Simulation summary

Formula & Symmetry & Case & Theory & Result \\
\hline
K2RuONI5 & Pnma & K migration by the vacancy mechanism, charge: 1, path: the easiest & HSE06 on a learned potential's paths & migration barrier 0.55 eV \\
Ba$_{2}$ZnO$_{3}$ & C2/c, no. 15 & - & r²SCAN with HSE06 band edges & p-type limit of E$_{F}$ − E$_{V}$ 0.46 eV; n-type doping limit (E$_{CBM}$ − E$_{F}$) 0.92 eV \\